1. vanadium digermanide in P6₂22, +1.2% biaxial strain in the (11-20) plane: MACE-MPA-0 (machine-learned potential) volume 15 Å³/atom
2. Mg2Hf2SbAs in Cmcm, +1% biaxial strain in the (001) plane, other dimensions held: DFT (PBEsol) theoretical band gap 0.0 eV
3. CH₈N₄O₄Se in P1̄: r²SCAN+D3(BJ) volume 9 Å³/atom
4. Mg₅NiIn in P4/mmm, +1.5% biaxial strain in the (001) plane: DFT (PBEsol) theoretical band gap 0.0 eV
5. HfTa2VC3 in R3m: PET-OMat-S (machine-learned potential) shear modulus (Hill average) 121.2 GPa, Young's modulus (Hill average) 309.4 GPa, elastic constant C11 443.7 GPa, elastic constant C12 133.9 GPa, elastic constant C13 131.7 GPa, elastic constant C33 396.8 GPa
6. TiTaMo₄ in F4̄3m: SOGGA formation energy 0.0 eV/atom
7. α-silicon nitride in P31c: GLLB-SC electron effective mass 0.43 m_e [experiment: Si3N4 (amorphous): electron mass 0.5 m_e (film, approximate value)]
8. C₁₀Br₈N₂ in P2₁/c: GW (G0W0@r²SCAN) theoretical band gap 4.5 eV
9. C6H5I2N in P212121, +2% biaxial strain in the (010) plane: r²SCAN+D3(BJ) longest distance from H to its first shell of neighbours 1.084 Å
10. Mo4S6TeSe in P1: rev-vdW-DF2 hole mass (harmonic mean over directions) 0.909 m_e
11. Ti3PO2 in P-3m1: HISS theoretical band gap 0.0 eV
12. FeCo4Ni8 in C2/m, at 8 GPa: DFT (PBEsol) lattice constant a 7.707 Å, lattice constant b 3.418 Å, lattice constant c 10.02 Å, density 9.606 g/cm³, mean distance to the nearest neighbour 2.412 Å
13. Y5P in R-3m: DFT (PBEsol) formation energy -0.5 eV/atom
14. Mg₃Co₄Ga in P4/mmm, on the lattice of Mg3Rh4Ga: optB88-vdW+SOC magnetic moment 0.2 μB/atom
15. CuPo in F4̄3m: optB88-vdW formation energy 0.2 eV/atom
16. Ge₆S₃Se₂Te in Cm, +2.4% biaxial strain in the (001) plane: PET-OMAD-S (machine-learned potential) volume 22 Å³/atom
17. PbSn₂Se₂Te in P3m1: PET-OMAD-S (machine-learned potential) (remark: without LO-TO splitting) highest zone-center phonon 138 cm-1
18. MgNbOsAl in F4̄3m: r2SCAN meta-GGA shear modulus (Hill average) 85.49 GPa, Young's modulus (Hill average) 222.1 GPa, elastic constant C11 247.5 GPa, elastic constant C12 152.2 GPa, elastic constant C44 126.4 GPa
19. MoSi2-type Ti₂Pd, +0.75% shear strain between [100] and [001]: EAM (force field) energy relative to the unstrained cell 0.240 meV/atom, shear stress 0.595 GPa
20. LaPd₄Ag in F4̄3m: r2SCAN meta-GGA Poisson's ratio (Hill average) 0.352, longitudinal speed of sound in a polycrystal 4.244 km/s, transverse speed of sound in a polycrystal 2.026 km/s, elastic Debye temperature 257.0 K
21. RhNi₂Cu₂Al₅ in P4mm, -1% biaxial strain in the (001) plane: AM05 density of states within about 0.2 eV of the Fermi level 0.338 states/eV per atom
22. Rb₂CaMgBi₂ in P4̄m2: vdW-DF3-opt2 formation energy -0.6 eV/atom
23. α-TiCu₄, +4.5% biaxial strain in the (001) plane: r2SCAN meta-GGA strain normal to the (001) plane -7.213 %
24. CdSnO₂ in Imma: evGW0@r²SCAN theoretical band gap 1.4 eV